When a sheet of BiSbSe3 (+1.5% biaxial strain in its plane) is calculated with LDA, the ionization energy is 5.91 eV.